Compound  Case  Method  Remark  Result
the reaction BH2OCH(CH2N(CH3)2)(CH3)* → dmap* + BH2* on Cu(111)  dmap: 1-dimethylamino-2-propoxide  r²SCAN+rVV10//rev-vdW-DF2  not checked against measurements  ΔE_rxn (species adsorbed separately) 0.65 eV
TaF5* + H* → TaF4* + HF* on Si-terminated TaSi2(10-12)  -  RPBE//rev-vdW-DF2  this method puts whole depositions too far uphill  ΔE_rxn (species adsorbed separately) 0.82 eV
the reaction CH4* → CH3* + H* on Al/Ir-terminated IrAl(110)  -  RPBE//rev-vdW-DF2  not checked against measurements  ΔE_rxn (species adsorbed separately) 0.23 eV
SiO2 (amorphous, dried, strained exposed Si, 1.4 free OH/nm²)  reaction HfCl4 → HfCl3* + Cl*, 1.45 nm² cell  ωB97M-V//r²SCAN+rVV10  not checked against measurements; one patch of a glass that a learned potential made; other bonds change too; the slab has a lower form  ΔE_r for forming the adsorbed products from the non-interacting reactants -2.48 eV
CH3CHCH2* → CH2CHCH2* + H* on Rh(211)  -  optB88-vdW//rev-vdW-DF2  not checked against measurements  ΔE_rxn (species adsorbed separately) -0.43 eV
PF3* → PF2* + F* on Co(0001)  -  optB88-vdW//rev-vdW-DF2  not checked against measurements  ΔE_rxn (species adsorbed separately) 0.06 eV
CH3C(O)CHCC(ads) → CH2C(O)CHCC(ads) + H(ads) on Si-terminated CoSi2(111)  -  RPBE//rev-vdW-DF2  not checked against measurements; the surface itself rearranges  ΔE_rxn (species adsorbed separately) 0.93 eV
MoO2Br2* + H* → MoO2Br* + HBr* on Mo(321)  -  RPBE//rev-vdW-DF2  this method puts whole depositions too far uphill  ΔE_rxn (species adsorbed separately) 2.09 eV
SiCl2I2* -> SiCl2I* + I* on IrSi(011) with Si termination, in the b < a < c setting  -  RPBE//rev-vdW-DF2  not checked against measurements  ΔE_rxn (species adsorbed separately) -1.61 eV
amorphous Si3N4 with 4.3 NH2 and 4.3 NH per nm², carrying the product of N-H* + Ru(C6H6)(chd) → N-Ru(C6H6)(chd·H)*  reaction Ru(C6H6)(chd·H)* + H2 → RuH(C6H6)(chd·H)* + H* (with that H on an atom that held the fragment), 1.16 nm² cell  ωB97M-V//r²SCAN+rVV10  not checked against measurements; its edge-sharing tetrahedra may be unusually reactive; one patch of a glass that a learned potential made; the precursor's own reaction is doubtful; the slab has a lower form  ΔE_r for forming the adsorbed products from the non-interacting reactants -0.46 eV
BH3* + Cl* → BH2* + HCl* on Ru(0001)  -  r²SCAN+rVV10//rev-vdW-DF2  not checked against measurements  ΔE_rxn (species adsorbed separately) 2.24 eV
a-Al2O3 with an OH site density of 7.2 sites/nm²  reaction O-H* + BuCN → O-(BuCN·H)* (BuCN = pentanenitrile), 1.11 nm² cell  rev-vdW-DF2//r²SCAN+rVV10  not checked against measurements; one patch of a glass that a learned potential made; the slab has a lower form  ΔE_r for forming the adsorbed products from the non-interacting reactants -0.64 eV
the reaction COOH* → CO2* + H* on Si-terminated Mo5Si3(110)  -  rev-vdW-DF2  not checked against measurements  ΔE_rxn (species adsorbed separately) -0.31 eV
dissociation of adsorbed Al(CH3CH(CH2)CH3)(acac) into adsorbed Al(CH3CH(CH2)CH3) and adsorbed acac on the Al/Ni-terminated NiAl(110) surface  acac: acetylacetonate  rev-vdW-DF2  this method puts whole depositions too far uphill  ΔE_rxn (species adsorbed separately) 0.93 eV
H-terminated Ge(001)-(2×1)  reaction H* + H* → H2(g) (recombinative desorption) at the two atoms of one dimer (Ge-H and Sn-H), 2.56 nm² cell  HSE06-D3(BJ)//r²SCAN+rVV10 with a ωB97M-V cluster correction  not checked against measurements; the surface rearranged as it relaxed  reaction energy to the separated products 1.17 eV; energy change of reaction up to the adsorbed products 1.07 eV; desorption energy of the gas-phase product 0.10 eV
clean W(110)  reaction Mo(MeCp)(CO)2(NO) → O* + C8H7MoNO2* (Mo(MeCp)(CO)2(NO) = dicarbonyl(methylcyclopentadienyl)(nitrosyl)molybdenum) at a full inhibitor layer of acetylacetone (enol) (bound by Hacac → C5H7O2* + ½ H2; 2.7 per nm²), less one molecule per cell,, 1.48 nm² cell  r²SCAN+rVV10  not checked against measurements  ΔE_r for forming the adsorbed products from the non-interacting reactants -9.52 eV
amorphous MoO3 with 4.1 OH/nm² (model of the native oxide on Mo)  reaction C6H6N* + H* → aniline at a full inhibitor layer of aniline (bound by aniline + OH* → C6H6N* + H2O; 2.7 per nm²), 1.46 nm² cell  optB88-vdW//r²SCAN+rVV10  r2SCAN+rVV10 missed its lab check on layers' densities and losses; a structure isn't fully relaxed; one patch of a glass that a learned potential made  reaction energy to the separated products 0.93 eV
otherwise H-passivated Si(001)-2×1 surface  reaction SiCl3* + H* → SiCl2* + HCl(g) (elimination from an adsorbed fragment; the group's Cl leaves with the other site's H, and its Si atom bonds to that site) at the two atoms of one dimer (Si-SiCl3 and Si-H), 2.36 nm² cell  r²SCAN+rVV10  not checked against measurements  reaction energy to the separated products 2.35 eV; energy change of reaction up to the adsorbed products 2.11 eV; desorption energy of the gas-phase product 0.24 eV
CH3C(CH2)NH2(ads) → CH3C(CH2)NH(ads) + H(ads) on Si-terminated NiSi2(111)  -  rev-vdW-DF2  not checked against measurements  ΔE_rxn (species adsorbed separately) -0.32 eV
OSG network (SiCOH) of composition Si30C10O55H30 with a third as many CH3 groups as silicon atoms  reaction Si-O + HF → Si-F + H-O of one molecule with one Si-O bond, at one 1.62 Å bond picked as typical, with the attacked Si bonded to 4 O, and the leaving O to 2 Si at an angle of 132° to the bond  PBE0-D3(BJ) on r²SCAN+rVV10 geometries  the same calculation in r2SCAN+rVV10 missed its lab check on reaction energies; the glass is a bond-switching model  reaction energy ΔE referenced to the isolated molecule and the bare glass, negative if favorable -0.02 eV
the reaction CH3N* → CH2N* + H* on Mo/Si-terminated tetragonal MoSi2(110)  -  r²SCAN+rVV10//rev-vdW-DF2  not checked against measurements  ΔE_rxn (species adsorbed separately) 0.44 eV
elementary step H2O* + * → OH* + H* on θ-CuAl2(001) with Al termination  -  r²SCAN+rVV10//rev-vdW-DF2  not checked against measurements  ΔE_rxn (species adsorbed separately) -1.12 eV
reaction C5H6* → C5H5* + H* on the Al-terminated RuAl(100) surface  -  rev-vdW-DF2  not checked against measurements  ΔE_rxn (species adsorbed separately) 0.05 eV
surface reaction MoO2N(ads) → MoON(ads) + O(ads) on the Mo/N-terminated (001) plane of β-Mo2N  -  RPBE//rev-vdW-DF2  this method puts whole depositions too far uphill  ΔE_rxn (species adsorbed separately) 0.91 eV
bare (001) face of TiSi2 in the C54 structure (Strukturbericht notation)  reaction Hf(OtBu)4 → Hf(OtBu)3* + OtBu* (Hf(OtBu)4 = tetrakis(tert-butoxo)hafnium), 1.57 nm² cell  optB88-vdW//r²SCAN+rVV10  not checked against measurements; the slab has a lower form  ΔE_rxn (separated reactants → adsorbed products, surface annealed) -3.46 eV
amorphous SrTiO3  reaction Sr-O + H2O → Sr-OH + H-O of one molecule with one Sr-O bond, lowest found in a search over such bonds  rev-vdW-DF2 on r²SCAN+rVV10 geometries  the same calculation in r2SCAN+rVV10 missed its lab check on reaction energies; a learned potential made the glass; the search is unsure in glasses with a metal; the attacked bond doesn't fully break  reaction energy ΔE referenced to the isolated molecule and the bare glass, negative if favorable -0.91 eV
Cu2O(100) with 5.6 bridging OH per 100 Å² (model for the native oxide on copper)  reaction Mo(cht)(CO)3 → Mo(cht)(CO)2* + CO (Mo(cht)(CO)3 = tricarbonyl(cycloheptatriene)molybdenum), 1.43 nm² cell  r²SCAN+rVV10  not checked against measurements  ΔE_r for forming the adsorbed products from the non-interacting reactants -0.32 eV; reaction energy from the separated reactants to the separated products 0.26 eV; E_des of the gaseous product 0.58 eV
the reaction AlH2F* → AlH2* + F* on Al-terminated Al3Ta(110)  -  RPBE//rev-vdW-DF2  this method puts whole depositions too far uphill  ΔE_rxn (species adsorbed separately) 0.61 eV